Calculations on Ca2Pt4ZnSb3 in P-4m2, #115 with DFT-r2SCAN yield a 450 nm reflectance of 42 %, a 550 nm reflectance of 48 %, a 633 nm reflectance of 52 % and a 650 nm reflectance of 53 %. With DFT-r2SCAN, we obtain for Li4Tl3Pb in I4/mmm, #139 a 450 nm reflectance of 92 %, a 550 nm reflectance of 93 %, a 633 nm reflectance of 94 % and a 650 nm reflectance of 94 %. Calculations on CaLaNi2As2 in P-3m1 with DFT-r2SCAN yield a 450 nm reflectance of 32 %, a 550 nm reflectance of 46 %, a 633 nm reflectance of 43 % and a 650 nm reflectance of 42 %. Calculations on CaBi(AsO4)2 in I-4, #82 with DFT-r2SCAN yield a 450 nm reflectance of 10 %, a 550 nm reflectance of 10 %, a 633 nm reflectance of 10 % and a 650 nm reflectance of 9 %. With DFT-r2SCAN, we obtain for K4CePa3O12 in Im-3m, #229 a 450 nm reflectance of 14 %, a 550 nm reflectance of 10 %, a 633 nm reflectance of 8 % and a 650 nm reflectance of 7 %. Calculations on Ca2InN in Cmcm, #63 with DFT-r2SCAN yield a 450 nm reflectance of 40 %, a 550 nm reflectance of 42 %, a 633 nm reflectance of 46 % and a 650 nm reflectance of 47 %. With DFT-r2SCAN, we obtain for ScTiCo4 in F-43m, #216 a 450 nm reflectance of 59 %, a 550 nm reflectance of 58 %, a 633 nm reflectance of 62 % and a 650 nm reflectance of 62 %. With DFT-r2SCAN, we obtain for Ti3Ni4Al in P4/mmm, #123 a 450 nm reflectance of 49 %, a 550 nm reflectance of 45 %, a 633 nm reflectance of 41 % and a 650 nm reflectance of 41 %. Calculations on Nb3Sb in Pm-3n, #223 with DFT-r2SCAN yield a 450 nm reflectance of 56 %, a 550 nm reflectance of 58 %, a 633 nm reflectance of 56 % and a 650 nm reflectance of 56 %. With DFT-r2SCAN, we obtain for Ba2AgZn3Ge4 in P-4m2, #115 a 450 nm reflectance of 51 %, a 550 nm reflectance of 47 %, a 633 nm reflectance of 45 % and a 650 nm reflectance of 44 %. With DFT-r2SCAN, we obtain for Mg2Ir5BeB2 in P4/mbm, #127 a 450 nm reflectance of 40 %, a 550 nm reflectance of 42 %, a 633 nm reflectance of 48 % and a 650 nm reflectance of 49 %. With DFT-r2SCAN, we obtain for YAg2Al2 in I4/mmm, #139 a 450 nm reflectance of 48 %, a 550 nm reflectance of 47 %, a 633 nm reflectance of 51 % and a 650 nm reflectance of 55 %.